| Formula | Symmetry | System | Functional | Result |
|---|---|---|---|---|
| CsCoMnCl6 | C2 | - | r²SCAN+U+rVV10 | m* of holes at 12° from the a-axis 16 m_e; hole mass along the b-axis 18 m_e |
| SrCu2Ga5 | Immm | - | r2SCAN | colour parameter L* 87; CIELAB a* (+ red, − green) -1; colour coordinate b* 0.00; chroma in the CIE L*a*b* colour space 1 |
| Ni6GeTe2 | I4mm | - | r2SCAN | mean-field ordering temperature 30 K; ΘCW 30 K |
| Pt8La3Ge | R3m, no. 160 | - | r2SCAN | volume-normalized absorption cross section of a small nanosphere in water (400–700 nm) 13 μm²/μm³; volume-normalized absorption cross section of a small nanosphere in water (700–1350 nm) 5.6 μm²/μm³ |
| ZrSrGeO5 | C2/c, no. 15 | - | r²SCAN + SOC | magnitude of the valence-band spin splitting 0.00 meV; VB spin-splitting coefficient α 0.00 eV Å; conduction-electron spin splitting 0.00 meV; SOC-induced spin-splitting parameter α (conduction band) 0.00 eV Å |
| Ca4IrO6 | R-3c | - | r2SCAN | 450 nm reflectance 15 %; 550 nm reflectance 18 %; 633 nm reflectance 15 %; 650 nm reflectance 15 % |
| SnCrSbO6 | P4_2nm, no. 102 | - | r²SCAN+U | Cr 3d electron count per atom (filled states) 4.0; centroid of the occupied Cr 3d PDOS (E_VBM = 0) -2.08 eV; Sn 5s electron count per atom (filled states) 0.6; centroid of the occupied Sn 5s PDOS (E_VBM = 0) -7.27 eV; Sn 5p electron count per atom (filled states) 0.9; centroid of the occupied Sn 5p PDOS (E_VBM = 0) -4.80 eV |
| CoCuK2Cl6 | P-1, no. 2 | - | HSE06 | computed band gap 2.44 eV |
| C15H10AgN5O4 | P2_1, no. 4 | - | r²SCAN+rVV10 | ΔEf -0.07 eV per atom |
| YSc2Cu4Ge4 | Immm | - | r2SCAN | average Y Bader charge 1.66 e; average Sc Bader charge 1.57 e; average Cu Bader charge -0.25 e; average Ge Bader charge -0.95 e |
| Mn12Nd | I-4m2, no. 119 | - | r2SCAN | elastic stiffness constant C11 169 GPa; elastic stiffness constant C12 -2.9 GPa; elastic stiffness constant C13 31.8 GPa; elastic stiffness constant C33 125 GPa; elastic stiffness constant C44 61.7 GPa; elastic stiffness constant C66 40.1 GPa |
| MnTlIO6 | P312, no. 149 | - | r2SCAN | modulus of the oxygen nuclear quadrupole coupling e²Qq/h 7.51 MHz; highest nuclear quadrupole resonance frequency of oxygen 2.06 MHz |
| Sn2Be2AsP3 | C2, no. 5 | - | r2SCAN | average Be Bader charge 1.60 e; average Sn Bader charge 0.96 e; average As Bader charge -1.14 e; average P Bader charge -1.32 e |
| TiInNiS3 | P2_1/m, no. 11 | - | r2SCAN | ΔEf -0.95 eV per atom |
| Al2Ir3Mg | P4/mmm, no. 123 | Ir-193 Mossbauer data | r2SCAN | ⟨δ⟩ relative to Ir metal -0.39 mm/s |
| Al7Au4Y3 | C2/m, no. 12 | - | r2SCAN | plasma energy 3.63 eV; RMS Fermi velocity 6.02 ×10⁵ m/s; bulk resistivity × electron mean free path 23.6 ×10⁻¹⁶ Ω m²; minimum plasma frequency 2.59 eV; maximum plasma energy ħω_p 4.59 eV; figure of merit ρλ along the optimal transport axis 14.9 ×10⁻¹⁶ Ω m² |